| Formula | Case | Theory | Remark | Result |
|---|---|---|---|---|
| low-density a-InGaZnO₄ model with ρ = 5.53 g·cm⁻³ | In atom (bonded to 6 O; 2.89 Å from the defect) at an O vacancy holding one H (charge +1; as H on metal; the missing O was bonded to 2 In, 1 Ga and 1 Zn; nearest metals Ga at 1.7 Å, Zn at 2.0 Å, In at 2.6 Å, In at 2.9 Å and Ga at 3.2 Å) | HSE06 on r2SCAN geometries | such values missed their lab check, which had only other elements; a learned potential made the glass; the sign means little, as η is near 1 | ¹¹⁵In nuclear quadrupole coupling constant (C_Q) 199 MHz |
| β-Si₃N₄ | carbon on the nitrogen site, charge -1, on the N site with 3 Si at 1.73 to 1.74 Å, atom: N with 3 Si at 1.71 to 1.75 Å, 2.8 Å from the defect | r2SCAN ΔSCF | such values missed their lab check | N 1s XPS chemical shift vs. the equivalent site in the defect-free crystal -0.78 eV; ΔE_B(N 1s) relative to the perfect-crystal N site average -1.08 eV; initial-state contribution to the N 1s core-level shift relative to the same site in the perfect crystal -0.74 eV; core-hole screening component of the nitrogen 1s XPS chemical shift vs. the same crystallographic site in the defect-free crystal -0.04 eV |
| interstitial H near the interface of Si₀.₅Ge₀.₅ on Si(001) with the Si₀.₅Ge₀.₅ coherently strained | 1.4 Å into Si from interface 1, 2 Si bonds at q = +1, 1 Si bonds at q = -1 | TASK | one site in one model; the same calculation in HSE06 missed its lab check | +1/-1 trap level above the Si₀.₅Ge₀.₅ valence band edge 0.10 eV |
| amorphous In-Ga-Zn-O (In:Ga:Zn = 1:1:2) | Zn atom (bonded to 4 O at 1.96 to 2.00 Å), defect-free quenched configuration #3 | HSE06 on r2SCAN geometries | such values missed their lab check; a learned potential made the glass | zinc-67 quadrupolar coupling C_Q -16.5 MHz |
| atomic oxygen incorporated interstitially just below the (111)-oriented Rh surface | O in its lowest-energy position at depths up to 2.15 Å, 1.8 atoms nm⁻² | rev-vdW-DF2 | - | maximum host-atom displacement Δr_max 0.71 Å; lattice distortion energy of the host 1.60 eV |
| α-GaN | fluorine on the nitrogen site neighboring the gallium vacancy, charge +2, spin 3/2, about Cs symmetry, nucleus: Ga with 4 N at 1.93 to 1.95 Å, 1.94 Å from the atom with the most spin, mean of 2 alike | r2SCAN on HSE06 geometries | a state with opposed spins is lower; the ground state is unsure | ⁶⁹Ga quadrupole coupling constant 12.0 MHz; Voronoi spin population of the atom -0.006 electrons |
| elementary step cyclo[CH₂CH₂CH₂CHCHCH]* → 1,3-CHD* + H* over Ru(10-11) | chd: 1,3-cyclohexadiene | RPBE//rev-vdW-DF2 | not checked against measurements | reaction energy with each species adsorbed separately -0.32 eV |
| loss of H⁺ from [PdCl₃(H₂O)]⁻ to give [PdCl₃(OH)]²⁻ in aqueous solution | - | ωB97M-V/SMD//B3LYP-D4 with 12 explicit outer waters plus a DLPNO-CCSD(T) correction found without them | the same calculation in ωB97M-V/SMD missed its lab check; the method's mean absolute error on like measurements is 1.9 log units | acidity constant pK_a at 25 °C 10.2 |
| self-trapped holes (a peroxide at charge +2) in amorphous In-Ga oxide (In:Ga = 1:2) | on atoms within a few Å of an O site at the top of the valence band, originally bonded to Ga at 1.87 Å, In at 2.02 Å, In at 2.05 Å | DD-PBE0 | a learned potential made the glass; not checked against measurements, and a related check on crystals missed; a single hole may be bound too weakly; one site in one model | charge-state transition level (2+/1+) under the CBM 1.33 eV; charge-state transition level (1+/0) under the CBM 2.56 eV; charge-state transition level (2+/1+) referenced to the VBM 2.46 eV; charge-state transition level (1+/0) referenced to the VBM 1.23 eV |
| gas-phase reaction VO(OiPr)3 + HF → VOF(OiPr)2 + iPrOH | - | transition-state theory on PBE0-D3(BJ) | not checked against measurements; the barrier from the reactants' complex may be much higher | log10(k_obs/s⁻¹) under pseudo-first-order conditions, 100 Pa co-reactant, 200 °C 1.0; log10(k_obs/s⁻¹) under pseudo-first-order conditions, 100 Pa co-reactant, 300 °C 1.4; log10(k_obs/s⁻¹) under pseudo-first-order conditions, 100 Pa co-reactant, 400 °C 1.6 |
| amorphous In-Ga-Zn-O (In:Ga:Zn = 2:1:1) | O atom (bonded to 2 In and 1 Ga; 2.65 Å from the defect) at interstitial H (charge -1; as a hydroxyl; nearest metals Ga at 2.4 Å, In at 2.7 Å, In at 2.7 Å, In at 2.8 Å and In at 2.8 Å) | r2SCAN | not checked against measurements; a learned potential made the glass; metals trap two of the electrons, and in HSE06 such forms are almost never as stable as charge +1; without the cell's charged background, about 0.2 eV higher per unit of positive charge; with the core hole its sign may differ | ΔE_B(O 1s, initial state) with respect to the pristine-film O average -0.29 eV; initial-state O 1s core-level shift (CLS) from the same atom's binding energy in the pristine structure -0.30 eV |
| SiMe3Cl adsorbed on hydroxylated anatase TiO2(001), with 4.7 terminal OH per nm² | undissociated, 0.78 molecules/nm² | RPA+rSE@PBEsol//r2SCAN+rVV10 | not checked against measurements; the real surface's reconstruction is left out | E_ad (negative values indicate attraction to the surface) -0.62 eV |